{"formula": "wurtzite GaN (0001) slab model (space group P63mc, 3 cation layers, no substrate)", "case": "2×2 slab, F⁻ on the positive side and H⁺ on the negative side, each at a coverage of 3 per 35 Å²", "xc": "r²SCAN on r²SCAN+rVV10 geometries", "remark": "not checked against measurements; rough, as the bare film leaves this phase", "reaction energy ΔE per +/− charge pair deposited on the surfaces of the adsorbate-free slab, with HF as reactant (negative if downhill) [eV]": -2.667}
{"formula": "slab model of the orthorhombic Pca21 Hf0.5Zr0.5O2 (001) surface (free-standing, 6 cation layers)", "case": "polar axis c, Hf and Zr in alternate planes, with 1 × (O²⁻ added on the positive face and O²⁻ taken off on the negative face) per 26 Å² cell, faces named by its polarization as cut", "xc": "one-shot HSE06 on r²SCAN+rVV10 orbitals and geometries", "remark": "not checked against measurements; the film left that phase as it relaxed, and what it became depends on the search; rough, as the bare film leaves this phase", "energy of the modified slab minus that of the bare slab, per pair of charges added to the faces [eV]": -0.354}
{"formula": "slab model of the orthorhombic Pca21 ZrO2 (001) surface (free-standing, 6 cation layers)", "case": "polar axis: c, cell area: 27 Å², H2O uptake: 3 per face per cell, face labels: as-cut polarization", "xc": "one-shot HSE06 on r²SCAN+rVV10 orbitals and geometries", "remark": "the same calculation in r2SCAN+rVV10 missed its lab check; the film left that phase as it relaxed, and what it became depends on the search; rough, as the bare film leaves this phase", "E_ads per H2O on the clean slab (negative if exothermic) [eV]": -1.043}
{"formula": "freestanding (111)-oriented film of cubic HfO2 (P-43m, 5 cation layers thick)", "case": "44 Å² surface cell, 1 HF added to each of the top and bottom faces", "xc": "LDA on r²SCAN+rVV10 geometries", "remark": "not checked against measurements; the film left that phase as it relaxed, and what it became depends on the search; the bare film was held to its symmetry", "E_ads per HF on the clean slab (negative if exothermic) [eV]": -2.653}